Calculated properties

Crystal  Case  Theory  Remark  Result
α-quartz SiO2(0001) with 9.7 geminal silanols per nm²  etch step (*O)SiF3 + HCl(g) + NH3(g) → *OH + NH3(g) + SiClF3(g) (HCl breaking the last Si-O back bond, with NH3 as the proton's relay; once the site has reacted with 1 HF), 1.44 nm² cell  HSE06-D3(BJ)//r²SCAN+rVV10  r2SCAN+rVV10 missed its lab check on barriers; a barrierless path may exist; a higher saddle may lie on the way; the saddle covers only a later part of the step; the saddle covers only part of the step  reverse barrier from the adsorbed products 0.50 eV
clean β-Mo2N(001) surface  etch step *NH + HF(g) → F (on 1 Mo) + *NH-H (HF splitting its H-F bond; once the site has reacted with 1 HF), 1.44 nm^2 surface supercell  RPBE//r²SCAN+rVV10  not checked against measurements; a higher saddle may lie on the way; its electronic state is in doubt; r2SCAN+rVV10's magnetism here may be an artefact; the saddle covers only a later part of the step; the saddle covers only part of the step; the surface is metastable, as it has a lower form  reverse activation barrier, Ea,rev 1.39 eV
non-crystalline Si2N2O with functional groups at areal densities of 1.7 nm⁻² (NH2), 3.4 nm⁻² (OH) and 3.4 nm⁻² (NH)  etch step (*NH)(*O)SiF2 + HF(g) + H2O(g) → (*NH)SiF3 + *OH + H2O(g) (HF breaking the Si-O back bond, with H2O as the proton's relay; once the site has reacted with 1 HF), at the Si coordinated before reaction to two F (1.58, 1.60 Å), one O (1.62 Å) and one N (1.68 Å), the 1.62 Å bond breaking, 1.18 nm² cell  RPBE//r²SCAN+rVV10  r2SCAN+rVV10 missed its lab check on barriers; a higher saddle may lie on the way; a lower path may exist; its edge-sharing tetrahedra may be unusually reactive; one patch of a glass that a learned potential made; one site of one small amorphous model; the saddle covers only a later part of the step; the saddle covers only part of the step; the surface is metastable, as it has a lower form  reverse barrier from the adsorbed products 2.92 eV
Cl-terminated (-111) surface of monoclinic HfO2 with 9.2 Cl atoms per nm²  ligand transfer Cl* + SiI(CH3)3 → I* + SiCl(CH3)3, which hands I to a top Hf atom (originally bonded to 4 O and 3 Cl), 1.31 nm^2 surface supercell  r²SCAN+rVV10  this method missed its lab check on barriers; a far lower form of the product probably exists; a lower path may exist; includes the strain of a crowded layer  barrier for the reverse step, starting from an intermediate 0.23 eV
bare InAs(110)  reaction Ti(NMe2)4 → Ti(NMe2)3* + NMe2* (dissociative adsorption), 1.57 nm² cell  rev-vdW-DF2//r²SCAN+rVV10  r2SCAN+rVV10 missed its lab check on barriers; a higher saddle may lie on the way; the saddle covers only a later part of the step; the saddle covers only part of the step  barrier for the reverse reaction 0.12 eV
Si dangling bond with two Si and one O back bonds near the Si(001)/HfO2 interface  0.4 Å into the Si from interface 1, the upper (001) face of Si against HfO2, total charge +1, reaction: Si-H → bare Si + H in a nearby bond  r²SCAN  one path at one site in one model; the same calculation in HSE06 missed its lab check  reverse energy barrier 0.85 eV
GaAs(110) with OH singly bound to each top Ga and H singly bound to each top As  etch step *Ga + *OH + HCl(g) → *Ga-Cl + H2O(g) (HCl turning OH into H2O), 1.35 nm^2 surface supercell  rev-vdW-DF2//r²SCAN+rVV10  not checked against measurements; a higher saddle may lie on the way; the saddle covers only a later part of the step; the saddle covers only part of the step; the surface is metastable, as it has a lower form  reverse barrier from the adsorbed products 0.54 eV
Si(111), with one OH on each top Si atom  reaction O-H* + HfCl4 → O-HfCl3* + HCl (first ligand exchange), periodic surface cell, 1.15 nm²  ωB97M-V//r²SCAN+rVV10  r2SCAN+rVV10 missed its lab check on barriers  ΔE‡_rev, largest rise from a minimum to a saddle 0.30 eV
an O vacancy near the interface of SiO2 on the polar faces of GaN  3.0 Å into the amorphous SiO2 from interface 1, the Ga face, (0001), of GaN against SiO2, total charge 0, reaction: among the atoms of Si-Si + a free H atom, a step that breaks Ga-O and forms Si-H  r²SCAN+rVV10  one path at one site in one model; a more direct path may be much lower; a doubtful saddle; no saddle lies above both ends; not checked against measurements  reverse energy barrier 0.61 eV
pristine β-Si3N4(10-10)  etch step HCl(g) → Cl (on 1 Si) + H (on 1 N) (HCl splitting its H-Cl bond, starting over Si and N), supercell cross-section 1.32 nm²  r²SCAN+rVV10  not checked against measurements; a barrierless path may exist  reverse activation barrier 3.67 eV
defect-free N site near the interface of Si3N4 on the Si(001) substrate  0.1 Å into the Si from interface 1, total charge +1, reaction: H in a bond of the channel → H on the interface's N  r²SCAN  one path at one site in one model; the products have a lower arrangement; not checked against measurements  reverse energy barrier 1.16 eV; reaction energy (negative = exothermic) -0.04 eV
fluorinated (010) surface of β-Ga2O3, with terminal and bridging F at 2.9 and 8.7 nm⁻² respectively  etch step *GaF3 + *O + HF(g) + H2O(g) → *GaF3-F + *O-H + H2O(g) (HF splitting its H-F bond over GaF3 and O, with H2O as the proton's relay), supercell cross-section 1.37 nm²  r²SCAN+rVV10  not checked against measurements; a barrierless path may exist; a higher saddle may lie on the way; the product is barely a minimum; the saddle covers only a later part of the step; the saddle covers only part of the step; the surface is metastable, as it has a lower form  reverse barrier from the adsorbed products 0.01 eV
ScF3(100) at its fivefold site  ligand transfer F* + BCl3 → Cl* + BFCl2, which hands Cl to a top Sc atom (originally bonded to 5 F; already with 2 Cl in place of as many F), 1.62 nm² cell  ωB97M-V//r²SCAN+rVV10  r2SCAN+rVV10 missed its lab check on barriers; a higher saddle may lie on the way; other bonds change too; the saddle covers only a later part of the step; the saddle covers only part of the step  reverse barrier from the adsorbed products 1.01 eV
bare Cu2O(111)  etch step COF2(g) → COF (on 1 Cu and 1 O) + F (on 2 Cu), with the surface's Cu-Cu formed, and Cu-Cu, Cu-Cu, Cu-O and Cu-O parted (COF2 breaking its C-F bond), 1.24 nm² cell  HSE06-D3(BJ)//r²SCAN+rVV10  not checked against measurements; the path starts from an adduct; the reference surface relaxed to a lower form; the saddle covers only a later part of the step; the saddle covers only part of the step; the surface is metastable, as it has a lower form  reverse activation barrier, Ea,rev 0.68 eV
Ge(111) with a full layer of H, one on each top Ge atom  etch step (*Ge)GeI3 + I(g) → *Ge• + GeI4(g) (I• breaking the last Ge-Ge back bond), 1.25 nm^2 surface supercell  RPBE//r²SCAN+rVV10  r2SCAN+rVV10 missed its lab check on barriers; a barrierless path may exist; its electronic state is in doubt; other bonds change too; semilocal DFT tends to lower or remove radicals' barriers  reverse barrier from the adsorbed products 1.37 eV
bare (-111) surface of monoclinic ZrO2  ligand transfer O* + SiF4 → O-SiF3* + F*, which hands F to a top Zr atom (originally bonded to 6 O), 1.33 nm^2 surface supercell  RPBE//r²SCAN+rVV10  not checked against measurements; a higher saddle may lie on the way; the saddle covers only a later part of the step; the saddle covers only part of the step  reverse activation barrier, Ea,rev 0.30 eV
chlorine-covered rutile TiO2(110) with 2.6 on-top and 2.6 bridge-site Cl atoms per nm²  etch step *TiCl2 + *O + HF(g) + H2O(g) → *TiCl2-F + *O-H + H2O(g), where F is shared with Ti (HF splitting its H-F bond over TiCl2 and O, with H2O as the proton's relay), Ti–O = 1.83/1.84/1.96/2.01 Å and Ti–Cl = 2.47/2.50 Å for one Ti of the site before the step, 1.15 nm² supercell  HSE06-D3(BJ)//r²SCAN+rVV10  not checked against measurements; a barrierless path may exist; a higher saddle may lie on the way; includes the strain of a crowded layer; other bonds change too; sensitive to the slab's thickness; the barrier may be largely the molecule's release from another site; the product isn't quite the equation's; the saddle covers only a later part of the step; the saddle covers only part of the step  reverse barrier from the adsorbed products 0.30 eV
Si dangling bond with two Si and one O back bonds near the Si(001)/HfSiO4 interface  0.7 Å into the Si from interface 1, the upper (001) face of Si against HfSiO4, total charge +1, reaction: Si-H + H in a bond of the channel → bare Si + H2  r²SCAN  one path at one site in one model; the same calculation in HSE06 missed its lab check  reverse energy barrier 0.65 eV
clean Ta(110)  reaction SiH2Cl* → SiH2* + Cl* (further dissociation; following SiH2Cl2 → SiH2Cl* + Cl*; the grafted Si is bonded to three Ta of the surface), periodic surface cell, 1.23 nm²  rev-vdW-DF2//r²SCAN+rVV10  not checked against measurements  barrier for the reverse reaction 1.56 eV
amorphous Ta2O5 with 4.7 OH per nm²  reaction O-Zr(C5H5)(NMe2)2* + H2O → O-Zr(C5H5)(NMe2)(OH)* + HNMe2 (co-reactant's ligand exchange; following O-H* + ZrCp(NMe2)3 → O-Zr(C5H5)(NMe2)2* + HNMe2; the grafted Zr is bonded to one O of the surface; one surface proton has also moved), 1.27 nm² cell  rev-vdW-DF2//r²SCAN+rVV10  r2SCAN+rVV10 missed its lab check on barriers; a barrierless path may exist; a lower path may exist; one patch of a glass that a learned potential made; other bonds change too; the starting surface has a lower form  reverse barrier from the adsorbed products 1.68 eV; ΔE‡_overall, largest rise from any state to a subsequent one, desorption step included 0.65 eV
bare Au(111)  reaction WF6 → WF5* + F* (dissociative adsorption), 1.16 nm² cell  rev-vdW-DF2//r²SCAN+rVV10  r2SCAN+rVV10 missed its lab check on barriers; a structure isn't fully relaxed  barrier for the reverse reaction 0.07 eV
clean Si(001)-2×1 at an in-plane strain of +1.5%  reaction As (adatom) + Si (top layer) → As (top layer) + Si (adatom) (an adatom's exchange into the top layer), periodic surface cell, 2.44 nm²  HSE06-D3(BJ)//r²SCAN+rVV10  not checked against measurements; a bare dimer is flat rather than buckled in some state; a structure isn't fully relaxed; on this stretched face a flat dimer may be lower; the path was followed in a higher electronic state  ΔE‡_rev, largest rise from a minimum to a saddle 1.49 eV
Mo(110) with 8.0 F per nm² on its terrace  etch step *MoF5 + *F → MoF6(g) (the Mo is an adatom, and takes F from the terrace), 1.12 nm² cell  RPBE//r²SCAN+rVV10  not checked against measurements; a higher saddle may lie on the way; a lower path may exist; the product is barely a minimum; the saddle may be that of another motion  reverse barrier from the adsorbed products 0.03 eV
hydroxylated (0001) surface of wurtzite ZnO, with bridging OH at 5.6 nm⁻²  etch step *Zn + *OH + HF(g) + NH3(g) → *Zn-F + H2O(g) + NH3(g) (HF turning OH into H2O, with NH3 as the proton's relay), supercell cross-section 1.08 nm²  HSE06-D3(BJ)//r²SCAN+rVV10  not checked against measurements; a higher saddle may lie on the way; a lower path may exist; the polar slab has an unscreened field; the saddle covers only a later part of the step; the saddle covers only part of the step  reverse barrier from the adsorbed products 0.31 eV
clean Al(111)  reaction Si2H6 → SiH3* + SiH3* (dissociative adsorption), periodic surface cell, 1.10 nm²  RPBE//r²SCAN+rVV10  r2SCAN+rVV10 missed its lab check on barriers; a lower path may exist; other bonds change too  barrier for the reverse reaction 1.00 eV
bare GaN(10-10)  etch step CF3I(g) → CF3 (on 1 Ga) + I (on 1 Ga), where the CF3 is held only through its F, with no bond from its C to the surface (CF3I breaking its C-I bond), 0.99 nm² cell  r²SCAN+rVV10  not checked against measurements; a far lower form of the product probably exists  reverse activation barrier 0.10 eV
near-interfacial oxygen vacancy in the Al2O3/Ge(001) system  2.5 Å into the amorphous Al2O3 from interface 1, the upper (001) face of Ge against Al2O3, total charge +1, reaction: H in the O vacancy → the vacancy + H on a nearby anion  HISS  one path at one site in one model; an end point may not be fully relaxed; more than one step, with one saddle converged; the path dips below its end; not checked against measurements  reverse energy barrier 0.12 eV
an In dangling bond (backed by two As and one O) near the interface of HfO2 on In-terminated InAs(001)  0.3 Å into the InAs from interface 1, the upper cation-terminated (001) face of InAs against HfO2, total charge 0, reaction: In• + NH3 → In-NH2 + H  r²SCAN+rVV10  one path at one site in one model; the released atom ends up bonded, not free; not checked against measurements  reverse energy barrier 0.86 eV
bare (10-10)-oriented AlN substrate  etch step *AlCl + Cl2(g) → *AlCl-Cl + Cl (on 1 Al), where Cl is shared with Al (Cl2 splitting its Cl-Cl bond; once the site has reacted with 1 Cl2), supercell cross-section 0.93 nm²  r²SCAN+rVV10  not checked against measurements; a higher saddle may lie on the way; a lower path may exist; a spin crossing wasn't calculated; the product is barely a minimum; the saddle covers only a later part of the step; the saddle covers only part of the step  reverse activation barrier 0.02 eV
defect-free Hf-O bonding site near the interface of an a-HfO2 film on a-SiO2 (model 2)  0.9 Å into the amorphous HfO2 from interface 1, total charge 0, reaction: among the atoms of Hf-O + H2, a step that breaks Hf-O and H-H and forms Hf-O, Hf-H, Hf-O and O-H  HSE  one path at one site in one model; a more direct path may be much lower; may include a change elsewhere in the stack; the end differs between HSE06 and r2SCAN; not checked against measurements  reverse energy barrier 0.52 eV
Si dangling bond with two Si and one O back bonds near the Si(001)/Al2O3 interface  0.6 Å into the Si from interface 2, the lower (001) face of Si against Al2O3, total charge 0, reaction: Si• + NH3 → Si-NH2 + H  r²SCAN  one path at one site in one model; the bonds that change differ from those named; the released atom ends up bonded, not free; not checked against measurements  reverse energy barrier 1.02 eV
V_O near the SiO2/4H-SiC interface, polar (0001) and (000-1) faces  3.5 Å into the amorphous SiO2 from interface 1, the Si face, (0001), of 4H-SiC against SiO2, total charge 0, reaction: Si-Si + a free H atom → Si• + H-Si, or a bridge of H  r²SCAN+rVV10  one path at one site in one model; the products have a lower arrangement; not checked against measurements  reverse energy barrier 1.99 eV